Computed values

Y3IrCuNiAl3 [P-62m, No. 189] by SevenNet-0 (machine-learned potential) → formation energy from the elements -0.68 eV atom⁻¹
Na2HgMnCl6 [R3, No. 146] by PBEsol → total magnetic moment per atom 0.50 μB per atom